DFT results

Task: estimate the AM05 result for D019 Ti3Ga (P63/mmc).
Answer: theoretical electronic band gap 0.00 eV

Task: estimate the DFT (PBEsol) result for trigonal Sn₂CuAu (P3̄m1) (biaxial ε∥ = +3%, (0001) plane).
Answer: theoretical electronic band gap 0.00 eV

Task: estimate the DFT (PBE) result for tetragonal Y₂GeMoS₈ (I4̄m2) ((001) in-plane biaxial strain of -3%, no out-of-plane cell relaxation).
Answer: theoretical electronic band gap 0.68 eV

Q: What does B3PW91 give for zinc-blende ZnSe (F4̄3m) (uniaxial strain ε = -1% along [111])?
A: The theoretical electronic band gap is 2.51 eV.
When unstrained ZnSe (cubic, F-43m) is measured, the band gap is 2.6 eV.

Task: estimate the DFT (PBE) result for tetragonal Tl₂V₃La₃C₂ (P4̄m2).
Answer: theoretical electronic band gap 0.00 eV

Q: What does r2SCAN meta-GGA give for tetragonal ScSrB₄C₄ (P4/m) (uniaxial strain ε = -2% along [110])?
A: The theoretical electronic band gap is 0.00 eV.

Task: estimate the DFT (PBE) result for SnSi2Ge3 (Imm2).
Answer: theoretical electronic band gap 0.23 eV

Task: estimate the vdW-DF-C09 result for tetragonal AuPd₆Mg (P4/mmm) (biaxial ε∥ = +3%, (110) plane).
Answer: theoretical electronic band gap 0.00 eV

Q: What does DFT (PBEsol) give for rhombohedral TaSi₄C₅ (R3m)?
A: The theoretical electronic band gap is 0.00 eV.

Task: estimate the DFT (PBE) result for orthorhombic Ag₂S (Cmcm) ((001) in-plane biaxial strain of -1.5%, no out-of-plane cell relaxation).
Answer: theoretical electronic band gap 1.05 eV
In the lab, unstrained Ag2S (P21/c) shows a band gap of 1.06 eV.

Task: estimate the HSE06@PBE result for Cs2PbSnCl6 (P4/mmm).
Answer: theoretical electronic band gap 1.99 eV

Task: estimate the DFT (PBEsol) result for corundum-type Ga₂O₃ (biaxial ε∥ = -0.8%, (0001) plane).
Answer: theoretical electronic band gap 2.79 eV
In experiments on unstrained Ga2O3 (α, corundum, R-3c), the band gap is 5.1 eV.